Calculated properties

HfRu2Si2 (space group I4/mmm), Ga substituting for Si, 1 in 10 by rMS-RPBEl -> DOS within ~0.4 eV of E_F 0.392 states/eV per atom
Li2PbGeCl6 (space group R3, No. 146) by r2SCANh -> computed largest spacing between adjacent energy levels near the Fermi level 4.788 eV, computed occupied-unoccupied gap 4.788 eV
corundum-type V2O3 (space group R-3c, No. 167), vanadium-site Fe (Fe_V), site fraction 1/16 by r2SCAN+rVV10 -> DOS within ~0.4 eV of E_F 0.470 states/eV per atom, electron spin polarization in an energy window around E_F 87.22 %, total spin moment per cell 33 μ_B, maximum local spin moment 3.570 μ_B
InGaO2 (space group R-3m, No. 166), (11-20) face, 7.5 Å thick film by r²SCAN -> mean NN distance 1.992 Å, film thickness measured between the outermost atomic centers 6.151 Å, minimum atomic pair distance r_min 1.831 Å
PtNi3Al4 (space group I4/mmm) by vdW-DF2 -> DOS within ~0.4 eV of E_F 0.426 states/eV per atom
SrPtGa3 (space group I4mm, No. 107), Pt-site Au (Au_Pt), site fraction 1/5 by r²SCAN -> lattice parameter a 4.382 Å, lattice constant c 10.71 Å, mean dopant-site bond length (CN = 5) 2.617 Å, relative change in mean atomic volume 0.648 %
NiTa2O6 (space group P4_2/mnm, No. 136), Ta-site Zn (Zn_Ta), site fraction 1/8 by GAM (remark: doubtful: the moment doesn't fit the electron count, so bands are partly filled on this k-mesh) -> total spin moment per cell 5.402 μ_B, maximum local spin moment 1.585 μ_B
Ta2WAl (space group P4/mmm, No. 123) by r2SCAN+SOC -> V/N 16.8 Å³/atom
TaRh2Ni (space group I4/mmm, No. 139), (100) face, 3.9 Å thick film by AM05 -> DOS within ~0.2 eV of E_F 0.880 states/eV per atom
Nb2MnPd (space group P4/mmm, No. 123), (110) face, 4.1 Å thick film by PBEsol -> surface energy σ 2.31 J m-2
Sc5SiSeS4 (space group C2/m, No. 12) by r²SCAN -> DOS within ~0.4 eV of E_F 0.214 states/eV per atom, alloy formation enthalpy from the C2/m parent compounds Sc5SiSe5 and Sc5SiS5 0.175 meV per atom
CaPuO4 (space group R-3m) by OFR2 (remark: doubtful) -> DOS within ~0.4 eV of E_F 0.552 states/eV per atom, electron spin polarization in an energy window around E_F 100 %
Pd2Al (space group I4/mmm, No. 139), (101) face, 14.1 Å thick film by HISS -> computed energy gap 0.00 eV
N5S5Cl (space group C2/c), As substituting for N (site 1 of 3), 1 in 20 by r2SCAN0 -> computed largest spacing between adjacent energy levels near the Fermi level 2.826 eV, computed occupied-unoccupied gap 2.826 eV
Li2Cu2TiS4 (space group I-42m, No. 121), (001) face, 11.2 Å thick film by r²SCAN -> EA 2.02 eV
HgZn2S3, (11-20) film, about 8 Å thick (on the ordered crystal's own axes) by r²SCAN -> EA 4.14 eV
alpha-Sr2CuB2O6 by HSE06 -> computed occupied-unoccupied gap 3.767 eV, maximum local spin moment 0.732 μ_B
Sr2NiCu3Si2 (space group P3m1, No. 156), neutral antisite Si on the Cu sublattice (Si_Cu) (site 1 of 3), 32 atoms per supercell, pure elements as reference by BEEF-vdW (remark: doubtful: it includes the strain energy of another functional's geometry) -> formation energy 0.32 eV
Ba3La3As2PSe3 (space group Cm, No. 8) by r²SCAN (remark: doubtful) -> CBM effective mass 0.37 m0
LaRuNAs (space group P4/nmm, No. 129), (100) face, 8.1 Å thick film by MVS -> work function Φ 3.12 eV
Ga7N3Sb2As2 (space group P1, No. 1) by PET-OMAD-S (machine-learned potential) -> heat of formation -0.13 eV/atom
BaMgPdAl (space group R3m, No. 160) by PBEsol -> V/N 26.3 Å³/atom
HfZr4Se10 (space group C2/m, No. 12) by HSE06+D3(BJ) -> computed largest spacing between adjacent energy levels near the Fermi level 1.007 eV, computed occupied-unoccupied gap 1.007 eV
BaNi3 (space group R-3m, No. 166), (11-20) face, 10.2 Å thick film by v2-sregTM -> DOS within ~0.2 eV of E_F 1.226 states/eV per atom